Calculated properties

Crystal & Symmetry & Case & Functional & Largest spin moment on one atom [μB] \\
\hline
CoFCl & P21/m & sheet, 1 layer & sX-LDA & 2.828 \\